Simulation summary

According to OFR2, GdTaO₄ [P2/c] has a largest atomic spin magnetic moment of 6.649 Bohr magnetons. According to r2SCAN meta-GGA, the (010) surface of MnSbS2Cl [Pnma] (5.7 Å film) (remark: not the ground state) has a largest atomic spin magnetic moment of 4.418 Bohr magnetons. According to DD-RSH-CAM, chlorine on the oxygen site (site 4 of 5) in RbLaW₂O₈ [C2/m] (1 in 16) (remark: doubtful: differences from other cells or methods may come from unequal k-meshes, smearings or other settings) has a largest atomic spin magnetic moment of 0.424 Bohr magnetons. At the DFT (PBEsol) level, Ag₂Cr₂SnS₆ [C2/m] shows a largest atomic spin magnetic moment of 2.795 Bohr magnetons and a directionally averaged hole effective mass (harmonic mean) of 2.444 m0. According to TASK, VH₄O₂Cl₂ [C2/m] (remark: not the ground state) has a largest atomic spin magnetic moment of 2.773 Bohr magnetons. According to r2SCAN meta-GGA, scandium on the niobium site in rhombohedral perovskite KNbO₃ (1 in 7) has a largest atomic spin magnetic moment of 0.128 Bohr magnetons. According to HISS, Ti₅Zn₄Al [P4/mmm] (remark: doubtful) has a largest atomic spin magnetic moment of 0.913 Bohr magnetons. At the HSE06 hybrid DFT level, Mg₂MnI₆ [P-31m] shows a largest atomic spin magnetic moment of 4.539 Bohr magnetons.